First-principles data

vdW-DF3-opt2 run on MgScSe₂ in R3̄m, No. 166 finished: calculated band gap = 0.00 eV
AM05 run on AuCd₂AlS₄ in I4̄2m, No. 121 finished: calculated band gap = 0.76 eV
GW (G₀W₀@r2SCAN) run on KNaTl₂I₄ in P2/m, No. 10, +3% [100] uniaxial strain, lateral dimensions fixed finished: calculated band gap = 4.51 eV
DD-RSH-CAM run on MgCN2 in P63/mmc finished: calculated band gap = 6.45 eV
HISS+SOC run on NbMo₂Se₂Te₄ in P3m1, No. 156, -4.5% (0001) biaxial strain, out-of-plane dimension fixed finished: calculated band gap = 0.00 eV
DFT-LDA run on SrMg2Zn2 in I4/mmm finished: calculated band gap = 0.00 eV
optB86b-vdW run on BaSrPtCl in P2₁/m, No. 11 finished: calculated band gap = 0.00 eV
AM05 run on Y₄NbV₃Si₄ in I4̄2m, No. 121 finished: calculated band gap = 0.00 eV
DFT-LDA run on RhCu4 in I4/mmm finished: calculated band gap = 0.00 eV
HISS+SOC run on KTaF6 in P42/mcm finished: calculated band gap = 9.60 eV
GW (G₀W₀@PBEsol) run on BeCN₂ in I4̄2d, No. 122 finished: calculated band gap = 6.70 eV
HSE06 hybrid DFT run on W₃V in Cmcm, No. 63 finished: calculated band gap = 0.00 eV